Task: estimate the HSE06-D3(BJ) on r²SCAN+rVV10 geometries result for a bilayer of α-In2Se3-type Al2Se3 (fourfold side down) on α-In2Se3-type Al2Se3 (fourfold side up) in AcBbA AcCbA stacking (anion positions in capital letters, lowest atomic plane first) (remark: not checked against measurements; sensitive to the layer spacing, which this method didn't relax).
Answer: energy relative to AcBbA BaAcB stacking 99.19 meV per unit cell